| Formula | Symmetry | System | Theory | Remark | Result |
|---|---|---|---|---|---|
| orthorhombic NbTi₂VSi₄ | Pmmm, no. 47 | - | PET-OMAD-S (machine-learned potential) | without LO-TO splitting | ω_max(Γ) 409 1/cm |
| rhombohedral LaYAl₂O₆ | R32, no. 155 | +1.2% [112̄0] uniaxial strain | r2SCAN | without LO-TO splitting | ω_max(Γ) 759 1/cm |
| hexagonal TiNbInC | P6₃mc, no. 186 | - | SevenNet-0 (machine-learned potential) | - | single-crystal elastic constant C44 45.74 GPa |
| orthorhombic Mo₂Ru₃Ag₃ | Amm2, no. 38 | - | PBEsol | - | D(E) averaged from about 0.2 eV below to about 0.2 eV above E_F 0.675 states/eV per atom |